DFT results

C2H10Li2N2O8S2 [C2/c] | r²SCAN+rVV10 | average QTAIM atomic volume of Li: 3.0 Å3 | average QTAIM atomic volume of C: 8.1 Å3 | average QTAIM atomic volume of O: 16.1 Å3 | average QTAIM atomic volume of N: 11.9 Å3 | average QTAIM atomic volume of H: 3.7 Å3 | average QTAIM atomic volume of S: 3.5 Å3